Calculated properties

MoCl5 adsorbed on bare β-Mo2N(001), coverage 0.69 per nm², intact
functional: vdW-DF2
remark: the surface is metastable, as it has a lower form
d_min(Cl_ads-Mo_surf): 2.49 Å